Calculated properties

[DFT-r2SCAN] CdHfPd2 (Fm-3m): formation energy = -0.62 eV atom⁻¹
[DFT-PBEsol] In2Ag3Au3Sb2 (P2_1/m), 2 + 2 superlattice (remark: doubtful: it relaxed to a cell whose proportions differ from the given one's by over 8%): formation energy = -0.04 eV atom⁻¹
[DFT-r2SCAN] Fe6Sc2N (P4/mmm) (remark: doubtful: it includes the strain energy of another functional's geometry): formation energy = -0.02 eV atom⁻¹
[DFT-HSE06] TiNi2Pt2 (P2/m), 1 + 1 superlattice (remark: doubtful): formation energy = -0.42 eV atom⁻¹
[DFT-PBEsol] BaCuSeF (P4/nmm): formation energy = -2.07 eV atom⁻¹
[DFT-HSE06] Mo2CoNi (I4/mmm) (remark: doubtful: it includes the strain energy of another functional's geometry): formation energy = 0.12 eV atom⁻¹
[DFT-PBEsol] NbNi (P4/mmm): formation energy = -0.17 eV atom⁻¹; vs experiment: NbNi (phase not stated): formation enthalpy -45.2 kJ/mol
[DFT-PBEsol] FeCoPt2Ni2 (P-6m2), 2 + 2 superlattice: formation energy = -0.05 eV atom⁻¹
[DFT (LDA)] A15 Mo3Ge (remark: doubtful: it includes the strain energy of another functional's geometry): formation energy = -0.15 eV atom⁻¹; vs experiment: formation enthalpy -21 kJ/mol, or -0.0544 eV/atom
[PET-MAD-S 1.6 (machine-learned potential)] BaSrMgZnN (Pmmm), 1 + 1 superlattice: formation energy = -0.40 eV atom⁻¹
[DFT-r2SCAN] ordered ScCu2Al1.5Ga1.5 (P6/mmm), 1 + 1 superlattice: formation energy = -0.35 eV atom⁻¹
[vdW-DF-cx] YPtSiGe (Amm2), 1 + 1 superlattice (remark: doubtful: it includes the strain energy of another functional's geometry): formation energy = -0.92 eV atom⁻¹